Calculations on C40 NbSi2 (P6222) with DFT-r2SCAN yield a formation energy from the elements of -0.5 eV atom⁻¹. Experimentally, NbSi2 (P6222) has a formation enthalpy of -0.4771 eV/atom (hexagonal, 298 K).
Calculations on NaLi2C12 (P6/mmm) with DFT-r2SCAN yield a formation energy from the elements of 0.0 eV atom⁻¹.